crystal & symmetry & system & functional & remark & electron affinity χ [eV] & measured \\
\hline
YInB2N4(010) slab & No. 8 & 4.3 Å film & HSE06@PBE & - & 3.2 & - \\
ordered In0.5Al0.5As0.5Sb0.5(11-20) slab & No. 156 & 6.5 Å film & PBEsol & - & 4.4 & - \\
ordered AlAs0.5P0.5(010) slab & No. 26 & 13.6 Å film & HSE06@PBE & - & 3.7 & - \\
RbKS3(100) slab & No. 36 & 14.7 Å film & PBEsol & - & 3.3 & - \\
rutile-type silica(001) slab & - & 6.7 Å film & HSE06@PBE & - & 3.9 & SiO2 (phase not stated): electron affinity = 0.9 eV \\
ordered Cd0.2Zn0.8S0.2Se0.8(100) slab & No. 44 & 4.0 Å film & PBEsol & - & 3.5 & - \\
MoTe2 (molybdenum ditelluride) & - & 2D sheet & PBEsol & - & 3.7 & - \\
ordered Mg0.25Zn0.75S(11-20) slab & No. 156 & 7.7 Å film & HSE06@PBE & - & 3.0 & - \\
ordered CdSe0.5Te0.5(11-20) slab & No. 156 & 4.5 Å film & PBE & - & 3.6 & - \\
Sb2SeTe2(010) slab & No. 6 & 10.5 Å film & PBE & - & 4.5 & - \\
beta-germanium nitride(0001) slab & - & 4.6 Å film & PBEsol & - & 5.8 & - \\
SrCa2F6(100) slab & No. 139 & 7.8 Å film & PBE+D3(BJ) & - & 0.9 & - \\
AgCuS (silver copper sulfide) & No. 63 & (100)-oriented surface, 7.8 Å film & PBEsol & - & 4.1 & - \\
MoS2 (molybdenum disulfide) & - & neutral molybdenum-site vacancy (VMo) in a sheet, 36-atom cell & PBE & - & 5.5 & - \\
HfSSe & No. 12 & 2D sheet, 1 layer & LDA & - & 5.5 & - \\
AlBAs2(11-20) slab & No. 160 & 12.8 Å film & LDA & - & 4.8 & - \\
MgHg2S3(11-20) slab & No. 156 & 6.2 Å film & PBEsol+D3(BJ) & - & 4.4 & - \\
rock-salt barium telluride(110) slab & No. 225 & 19.7 Å film & r²SCAN & - & 2.5 & BaTe (cubic, Fm-3m): electron affinity = 1.43 eV (298 K) \\
HfTiO4 & C2/m & (100) surface, 15.0 Å film & PBEsol & - & 4.1 & - \\
YScInN3(010) slab & No. 44 & 7.1 Å film & PW91 & - & 2.6 & - \\
Sn3S4Se2 & No. 8 & 2D sheet, 1 layer & LDA & doubtful & 5.2 & - \\
TaVO5(010) slab & No. 11 & 7.4 Å film & PBEsol & - & 5.0 & - \\
ordered Sn0.5Ge0.5SSe & No. 12 & 2D sheet, 1 layer & r2SCAN+D3(BJ) & - & 5.6 & - \\
GeAsSe & No. 52 & 2D sheet, 1 layer & r2SCAN+rVV10 & - & 3.7 & - \\